First-principles data

* Gd7O12 (space group R-3), at 300 K: DFT-r2SCAN frequency ω at which the normalized cumulative κ<sub>L</sub> of 100 nm grains reaches 50% 57 cm⁻¹, frequency ω at which the normalized cumulative κ<sub>L</sub> of 100 nm grains reaches 90% 143 cm⁻¹
* Dy3CuSiS7 (space group P6_3): DFT-r2SCAN averaged Dy self-IFC 116 N/m, averaged Cu self-IFC 113 N/m, averaged Si self-IFC 313 N/m, averaged S self-IFC 145 N/m